DFT results

According to LDA, an In6PN5(10-10) slab (#157) (film thickness 5.5 Å) has an electron affinity of 4.77 eV. According to PET-OMat-S+D3(BJ) (machine-learned potential), a nanosheet of Ga3P3H2 (#160) (1-layer slab) has a cleavage energy of 0.35 J/m2. At the PBE0 level, Cs2SnBr3I3 (#42) shows a computed widest gap near the Fermi level of 2.373 eV and a computed gap between filled and empty levels of 2.167 eV. In the lab, Cs2SnBr3I3 (cubic, Fm-3m) shows a band gap of 1.43 eV. At the PBEsol level, a neutral oxygen vacancy defect (next to 1 Ti and 1 Zr) in Ba3ZrTi2O9 (#35) (calculated in a cell of 30 atoms) (remark: doubtful: the moment doesn't fit the electron count, so bands are partly filled on this k-mesh) shows a net spin moment of the cell of 1.105 μB and a largest spin moment on one atom of 0.171 μB. According to PBE, a C54 titanium disilicide(100) slab (film thickness 7.2 Å) has a density of states within about 0.2 eV of the Fermi level of 0.646 states/eV per atom. At the PBE+D3(BJ) level, Bi2Sb2Se3Te3 (Pm) (remark: doubtful) shows a shear modulus (Hill average) of 26.39 GPa, a Young's modulus (Hill average) of 65.34 GPa and a Poisson's ratio (Hill average) of 0.238. At the r2SCAN level, a substitutional sulfur impurity at the carbon site in Zr2AlC MAX phase (on 1 of 8 sublattice sites) shows a lattice constant a of 3.351 Å, a lattice constant c of 14.52 Å, a mean distance from the doped site to its 6 nearest neighbours of 2.445 Å and a change in volume per atom of 1.428 %. According to PBEsol, a neutral W vacancy in WCrO4 (P-421m) (24-atom cell) has a net spin moment of the cell of 1.937 μB and a largest spin moment on one atom of 2.273 μB. According to PBEsol, the (10-10) surface of NiFe (R-3m) (5.7 Å film) has a work function of 4.68 eV. At the PBE level, the (010) surface of TaIrSi2 (Pmn21) (11.2 Å film) shows a work function of 4.31 eV. According to PBE, the (11-20) surface of Cd2SeTe (P3m1) (6.7 Å film) has an ionization potential of 5.51 eV. At the r2SCAN level, N substituting for O (next to 1 Sb and 1 Ta) in K2TaSbO6 (P4/mmm) (8.33% N) shows a net spin moment of the cell of 1 μB and a largest spin moment on one atom of 0.551 μB. At the PBE level, ZnCd7Te8 (P3m1) (remark: doubtful: it includes the strain energy of another functional's geometry) shows a formation energy of -0.37 eV/atom. According to RPBE+D3, the (100) surface of La2BiO2 (I4/mmm) (6.1 Å film) (remark: doubtful) has a density of states within about 0.2 eV of the Fermi level of 0.240 states/eV per atom. According to r2SCAN, the (001) surface of TiMoN2O2 (C2/m) (12.6 Å film) has an electron affinity of 5.00 eV. At the r2SCAN level, a Cu2PdSn(010) slab (#11) (film thickness 6.6 Å) shows a work function of 4.67 eV.